First-principles data

r2SCAN+rVV10 run on AuSnTe3Y (P2_1/m) finished: field gradient Vzz (Au) = 22.5 ×10²¹ V/m², field gradient's asymmetry (Au) = 0.55, quadrupole coupling size (Au) = 297 MHz, highest NQR line (Au) = 156 MHz
r2SCAN run on As3IrNi4Y2 (P-4m2) finished: field gradient Vzz (Ir) = -10.6 ×10²¹ V/m², field gradient's asymmetry (Ir) = 0.00, quadrupole coupling size (Ir) = 209 MHz, highest NQR line (Ir) = 104 MHz
r2SCAN run on IrNiTi2 (Fmmm) finished: field gradient Vzz (Ir) = 3.75 ×10²¹ V/m², field gradient's asymmetry (Ir) = 0.45, quadrupole coupling size (Ir) = 74.1 MHz, highest NQR line (Ir) = 38.3 MHz
r2SCAN run on Co5Pt6V (Immm) finished: field gradient Vzz (V) = -0.38 ×10²¹ V/m², field gradient's asymmetry (V) = 0.91, quadrupole coupling size (V) = 0.472 MHz, highest NQR line (V) = 0.092 MHz
r2SCAN run on SrIrGe2 (Cmcm) finished: field gradient Vzz (Ir) = 13.6 ×10²¹ V/m², field gradient's asymmetry (Ir) = 0.72
r2SCAN run on AuCGeSc4 (Cmcm) finished: field gradient Vzz (Au) = 48.1 ×10²¹ V/m², field gradient's asymmetry (Au) = 0.14, quadrupole coupling size (Au) = 636 MHz, highest NQR line (Au) = 319 MHz
r2SCAN run on Ti2AuZn (P4/mmm) finished: field gradient Vzz (Au) = -24.9 ×10²¹ V/m², field gradient's asymmetry (Au) = 0.00
r2SCAN run on BIrZn (P2_1/m) finished: field gradient Vzz (Ir) = -22.9 ×10²¹ V/m², field gradient's asymmetry (Ir) = 0.79, quadrupole coupling size (Ir) = 452 MHz, highest NQR line (Ir) = 249 MHz
r2SCAN run on F9Hg2Tl3Zn (P-3m1) finished: field gradient Vzz (Hg) = 0.99 ×10²¹ V/m², field gradient's asymmetry (Hg) = 0.00, quadrupole coupling size (Hg) = 9.27 MHz, highest NQR line (Hg) = 4.63 MHz
r2SCAN+rVV10 run on Rb6AuI3Br2 (C2/m) finished: field gradient Vzz (Au) = -1.77 ×10²¹ V/m², field gradient's asymmetry (Au) = 0.25, quadrupole coupling size (Au) = 23.4 MHz, highest NQR line (Au) = 11.8 MHz
r2SCAN+rVV10 run on CaFeSi (Cmme) finished: field gradient Vzz (Ca) = 0.13 ×10²¹ V/m², field gradient's asymmetry (Ca) = 0.41, field gradient's asymmetry (Fe) = 0.72
r2SCAN+rVV10 run on HgO8SrTc2 (P-3m1) finished: field gradient Vzz (Hg) = 0.54 ×10²¹ V/m², field gradient's asymmetry (Hg) = 0.00
r2SCAN run on IrNi3Y4 (Pmm2) finished: field gradient Vzz (Ir) = 16.1 ×10²¹ V/m², field gradient's asymmetry (Ir) = 0.13, quadrupole coupling size (Ir) = 318 MHz, highest NQR line (Ir) = 159 MHz
r2SCAN run on Au4CaYZn2 (P4/mmm) finished: field gradient Vzz (Au) = -1.88 ×10²¹ V/m², field gradient's asymmetry (Au) = 0.75, quadrupole coupling size (Au) = 24.9 MHz, highest NQR line (Au) = 13.6 MHz
r2SCAN run on Ca2Ir2Sn3 (C2/m) finished: field gradient Vzz (Ir) = 7.36 ×10²¹ V/m², field gradient's asymmetry (Ir) = 0.10
r2SCAN run on AlAuY (Pnma) finished: field gradient Vzz (Au) = 12.5 ×10²¹ V/m², field gradient's asymmetry (Au) = 0.55, quadrupole coupling size (Au) = 165 MHz, highest NQR line (Au) = 86.6 MHz
r2SCAN+rVV10 run on K2NaHgCl5 (Cmc21) finished: field gradient Vzz (Hg) = -15.2 ×10²¹ V/m², field gradient's asymmetry (Hg) = 0.61
r2SCAN run on BaIrO6Sr2 (P2_1/c) finished: field gradient Vzz (Ir) = 4.23 ×10²¹ V/m², field gradient's asymmetry (Ir) = 0.87, quadrupole coupling size (Ir) = 83.4 MHz, highest NQR line (Ir) = 46.6 MHz
r2SCAN run on IrO6RhSn (P4_2nm) finished: field gradient Vzz (Rh) = 0.79 ×10²¹ V/m², field gradient's asymmetry (Rh) = 0.16, field gradient Vzz (Ir) = -16.0 ×10²¹ V/m², field gradient's asymmetry (Ir) = 0.87
r2SCAN run on AuNbTa3 (P-1) finished: field gradient Vzz (Au) = -9.39 ×10²¹ V/m², field gradient's asymmetry (Au) = 0.36
r2SCAN run on AgCa4Pt (P4/mmm) finished: field gradient Vzz (Pt) = 0.30 ×10²¹ V/m², field gradient's asymmetry (Pt) = 0.00
r2SCAN+rVV10 run on Au2HfTe3 (P21/m) finished: field gradient Vzz (Hf) = -6.65 ×10²¹ V/m², field gradient's asymmetry (Hf) = 0.11, quadrupole coupling size (Hf) = 542 MHz, highest NQR line (Hf) = 116 MHz
r2SCAN+U+rVV10 run on Br6CuHgTl2 (C2/m) finished: field gradient Vzz (Hg) = -47.2 ×10²¹ V/m², field gradient's asymmetry (Hg) = 0.16, quadrupole coupling size (Hg) = 442 MHz, highest NQR line (Hg) = 222 MHz
r2SCAN run on ScMg8Au6 (R-3) finished: field gradient Vzz (Au) = -10.9 ×10²¹ V/m², field gradient's asymmetry (Au) = 0.33